polar orthorhombic (Pca21) HfO2 with Si on 3.12% of the cation sites and Ce on 3.12% of the cation sites, stress-free, one quasi-random Hf30SiCeO64 cell
functional: r2SCAN+rVV10
effective coordination of Si atoms: 5.6
average bond length lav of Si: 1.839 Å
effective coordination of Hf atoms: 6.6
average bond length lav of Hf: 2.126 Å
effective coordination of Ce atoms: 6.7
average bond length lav of Ce: 2.255 Å